Simulation summary

hexagonal RbAs4O6I [P6/mmm, no. 191] / DFT (r2SCAN) / electronic part of the relative permittivity at the r²SCAN level 4.08
rhombohedral ordered ZnTe0.2Se0.8 [R3m, no. 160] / DD-r2SCANH with spin-orbit coupling / theoretical bandgap energy 1.5 eV
HfO2: the (−111) surface of monoclinic HfO2 with 5 F and 1 H added, and 2 O removed, structure 7e9d58 / our DFT code (PBEsol) / E − E_start -0.50 eV
MoS2: monolayer MoS2 with 3 H added and 1 S removed, structure 5a208f / DFT (r2SCAN) / E − E_start -1.55 eV
monoclinic BiMgAsTe4 [P21/m, no. 11] / r2SCAN+rVV10 / density 6.14 g cm⁻³ / energy above the convex hull of competing phases 45 meV per atom / E_coh per atom 2.83 eV per atom
CuScO2, doped with 10^20.3 cm⁻³ Li, grown at 1100 °C with anion share 1 and copper share 1 / VASP (PBEsol with hybrid band edges) / acceptor energy level 0.256 eV
PbGe(BO3)2 [R-3] / DFT (r2SCAN) (remark: without LO-TO splitting) / top zone-centre optical mode 1236 cm-1
Hg(NO3)2 [Ccce] / r2SCAN+rVV10 / net magnetization 0.0 Bohr magnetons per atom
Zn2GaSe3Cl [P1] / DFT-LDA / enthalpy of formation -0.8 eV per atom
TaC on 2.75 nm HfO2 and 0.5 nm SiO2, oxygen plane with 3 N, contact plane with 4 Ru / VASP (PBE) / gate-source threshold voltage 0.560 V / log₁₀ Jg -8.69 A/cm² / areal carrier density in the channel 1.92 10¹²/cm² / effective work function (EWF) 4.77 eV
trigonal PbMgGe2Cl14 [P-31c, no. 163] / hybrid DFT (HSE06) / theoretical bandgap energy 2.9 eV
orthorhombic IrB3S3 [Cmc21, no. 36] / DFT (r2SCAN) / average volume per atom 12 A^3/atom
Si: the Si(001) surface with 1 Cl and 2 F added, and 1 Si removed, structure 557da7 / DFT (r2SCAN) / E − E_start -0.83 eV
hexagonal CaAuSb [P63/mmc, no. 194] / DFT (PBE) / enthalpy of formation -0.8 eV per atom
Hg3TeO6 [Ia-3], Na on Hg's site / the study of a defect (r2SCAN, against HSE06's band edges, with one trapped carrier's self-interaction removed) / defect formation enthalpy at mid-gap EF under the growth conditions most favourable to the defect 1.21 eV
monoclinic Na2PdF4 [P21/c, no. 14] / r2SCAN+rVV10 / density 4.07 g cm⁻³ / energy above the convex hull of competing phases -23 meV per atom / E_coh per atom 3.81 eV per atom
CsCu3S2 [P-3m1] / r2SCAN+rVV10 / enthalpy of formation -0.6 eV per atom
monoclinic Nb2Mo3O14 [Cm, no. 8] / r2SCAN+rVV10 / enthalpy of formation -2.4 eV per atom
monoclinic Ca3Al2As4 [C2/c, no. 15] / DFT (r2SCAN) / enthalpy of formation -1.1 eV per atom
Zn-doped (10^19.3 cm⁻³) InAs alloyed with 47% GaAs and grown at 500 °C with an anion share of 1 / VASP (PBEsol with hybrid band edges) / log10 hole carrier concentration (cm-3) 19.27 / μ − μ_sat 0.0817 eV
tetragonal Hf2Ni2Sn [P42/mnm, no. 136] / DFT (r2SCAN) / density 11.86 g cm⁻³ / energy above the convex hull of competing phases 30 meV per atom / E_coh per atom 5.64 eV per atom / DOS(EF) 0.43 per eV per atom
orthorhombic TlBi2O2Cl5 [C2221, no. 20] / HSE06+D3 / theoretical Eg (direct) 3.35 eV / density 6.30 g cm⁻³
NbN [Fm-3m] / r2SCAN+rVV10 / enthalpy of formation -1.2 eV per atom [experimental value: NbN (phase not stated): formation enthalpy -56.2 kcal/mol (298 K)]
trigonal LiBiTeO6 [P312, no. 149] / hybrid DFT (HSE06) / theoretical Eg (direct) 3.13 eV